First-principles data

rev-vdW-DF2 predicts that the loss of one O atom from adsorbed CH2CHCH(CH2)O to the Rh(100) surface, leaving CH2CHCHCH2* and O* (remark: not checked against measurements) has a ΔE_rxn (species adsorbed separately) of -0.77 eV.
rev-vdW-DF2 predicts that the loss of one O atom from adsorbed IrO2 to the Ir(100) surface, leaving IrO* and O* (remark: this method puts whole depositions too far uphill) has a ΔE_rxn (species adsorbed separately) of -0.74 eV.
HSE06-D3(BJ)//r2SCAN+rVV10 with a ωB97M-V cluster correction gives the reaction O-H* + O-GeBr3* → (O)2GeBr2* + HBr (later ligand exchange; following O-H* + GeBr4 → O-GeBr3* + HBr; the grafted Ge is bonded to one O of the surface) on SiO2 (amorphous, OH coverage 4.1 nm⁻²) (1.45 nm² cell) (remark: not checked against measurements; one patch of a glass that a learned potential made) a reaction energy to the separated products of 0.97 eV, a reaction energy to the bound products, pre-desorption of 0.74 eV and a ΔE_des (gaseous product) of 0.23 eV.
RPBE//rev-vdW-DF2 predicts that surface decomposition of Al(C2H5)2Cl* to Al(C2H5)2* + Cl* on the Al termination of Ni2Al3(10-11) (remark: this method puts whole depositions too far uphill) has a ΔE_rxn (species adsorbed separately) of -0.15 eV.
HSE06-D3(BJ)//r2SCAN+rVV10 gives the reaction SH* → S* + H* (decomposition of an adsorbed fragment; the group's H moves to a surface Ge atom that is two bonds from its site, and its S atom bonds to a surface Ge atom that is bonded to its site) at the two atoms of one dimer (Ge-SH and Ge-H) on otherwise clean Ge(001)-(2×1) surface (2.56 nm² cell) (remark: not checked against measurements) a reaction energy, E(products) − E(reactants) of 0.06 eV.
RPBE//rev-vdW-DF2 predicts that the reaction Al(CH3CH(CH2)CH3)Cl2* → Al(CH3CH(CH2)CH3)Cl* + Cl* on Al-terminated NiAl(100) (remark: this method puts whole depositions too far uphill) has a ΔE_rxn (species adsorbed separately) of -0.04 eV.
RPBE//r2SCAN+rVV10 gives the etch step *RuI + *I → RuI2(g) (the Ru is an adatom, and takes I from the terrace) on (0001) surface of ruthenium carrying 1.0 I per nm² on the terrace (1.01 nm² cell) (remark: not checked against measurements; its electronic state is in doubt; the initial surface has a lower form; the open-shell product is less sure) a reaction energy including product desorption of 4.15 eV.
r2SCAN+rVV10 gives the reaction Sn-O + NH3 → Sn-NH2 + H-O of one molecule with one Sn-O bond in amorphous ZnSnO3 (at one 1.96 Å bond picked for a low transition state, with the attacked Sn bonded to 5 O, and the leaving O to 1 Sn and 2 Zn at angles of 110° and 112° to the bond) (remark: this method missed its lab check on reaction energies; a learned potential made the glass; other bonds change too; the search is unsure in glasses with a metal; the attacked bond doesn't fully break; includes a lasting rearrangement of the glass) a reaction energy relative to the gas-phase molecule and the pristine glass (negative = exothermic) of 0.34 eV.
optB88-vdW//rev-vdW-DF2 predicts that the reaction AlH(N(CH3)3)* → AlH* + N(CH3)3* on Al-terminated D023-ZrAl3(110) (remark: this method puts whole depositions too far uphill) has a ΔE_rxn (species adsorbed separately) of -0.08 eV.
r2SCAN+rVV10//rev-vdW-DF2 predicts that the reaction Cu(CH3CH(CH2)CH3)* → Cu(CH3C(CH2)CH3)* + H* on Al/Cu-terminated η2-CuAl(001) (axes b < c < a) (remark: this method puts whole depositions too far uphill) has a ΔE_rxn (species adsorbed separately) of 0.49 eV.
PBE0-D3(BJ) on r2SCAN+rVV10 geometries gives the reaction As-Se + HCl → As-Cl + H-Se of one molecule with one As-Se bond in As2Se3 glass (lowest found in a search over such bonds) (remark: the same calculation in r2SCAN+rVV10 missed its lab check on reaction energies; a learned potential made the glass) a reaction energy relative to the gas-phase molecule and the pristine glass (negative = exothermic) of -0.31 eV.
optB88-vdW//rev-vdW-DF2 predicts that the elementary step *Al(N(CH3)2)2F → *Al(N(CH3)2)F + *N(CH3)2 over the Al–Ru-terminated RuAl (110) facet (remark: this method puts whole depositions too far uphill) has a ΔE_rxn (species adsorbed separately) of 0.44 eV.